| Formula | Case | Functional | Remark | Ga 1s XPS binding energy shift (initial-state approximation) referenced to the mean of all Ga sites in the defect-free film [eV] | Defect-induced initial-state shift in the Ga 1s binding energy of the same atom [eV] |
|---|---|---|---|---|---|
| amorphous InGaZnO4 generated with a cooling rate of 3 K/ps | Ga atom (bonded to 4 O; to 5 O without the defect; 3.81 Å from the defect) at an O vacancy holding one H (charge +1; as H on metal; the missing O was bonded to 2 In and 1 Ga; nearest metals Ga at 1.9 Å, In at 2.0 Å, In at 2.4 Å, Ga at 3.3 Å and Zn at 3.4 Å) | r2SCAN meta-GGA | not checked against measurements; a learned potential made the glass; without the cell's charged background, about 0.2 eV higher per unit of positive charge; with the core hole its sign may differ | 0.28 | -0.04 |